First-principles data

We ran HSE06 on ZrFeZn<sub>4</sub> (F-43m) and found that its calculated largest E<sub>g</sub> near the Fermi energy is 0.390 eV and its calculated E<sub>LUMO</sub> − E<sub>HOMO</sub> is 0.390 eV.
When the neutral boron self-interstitial in InB<sub>3</sub>N<sub>4</sub> (P3m1) (32-atom cell, from the pure elements) is calculated with PBEsol, the defect formation enthalpy ΔH<sub>f</sub> is -0.24 eV.
When a silver dopant on a mercury site in Cd<sub>5</sub>HgS<sub>4</sub>Se<sub>2</sub> (P3m1) (1 in 4) is calculated with LDA (remark: doubtful: the moment doesn't fit the electron count, so bands are partly filled on this k-mesh), the net spin magnetization integrated over the cell is 0.530 Bohr magnetons and the maximum local spin moment is 0.078 Bohr magnetons.
When a neutral sulfur-site vacancy (site 1 of 2) in In<sub>3</sub>Ga<sub>3</sub>S<sub>2</sub>Se<sub>4</sub> (P3m1) (36-atom cell) is calculated with LDA, the calculated largest E<sub>g</sub> near the Fermi energy is 0.260 eV and the calculated E<sub>LUMO</sub> − E<sub>HOMO</sub> is 0.260 eV.
When a tungsten dopant on a scandium site (next to 8 Sc and 4 Y) in Y<sub>2</sub>Sc<sub>3</sub> (I4/mmm) (1 in 15) is calculated with HSEsol, the DOS within ~0.4 eV of E<sub>F</sub> is 1.242 states/eV per atom.
When a tin dopant on an indium site in PdCu<sub>4</sub>In (F-43m) (1 in 4) is calculated with r²SCAN, the substitution energy E<sub>sub</sub> is 0.33 eV.
When Ti<sub>3</sub>CrCN<sub>3</sub> (R3m) is calculated with PBEsol, the E<sub>form</sub> is -1.34 eV/atom.
When a V<sub>5</sub>W<sub>4</sub>Cr(110) slab (P4/mmm) (6.4 Å film) is calculated with HSE06, the DOS within ~0.2 eV of E<sub>F</sub> is 0.737 states/eV per atom.